{"formula": "AbC CbA-stacked ZrSSe/SnS2 heterobilayer with ZrSSe on top, ordered Se-Zr-S from the bottom", "case": "stacking listed bottom to top, anions in uppercase, layers strained to a common in-plane lattice constant", "xc": "optB86b-vdW", "remark": "not checked against measurements", "potential step (top vacuum minus bottom vacuum) [mV]": -61.9}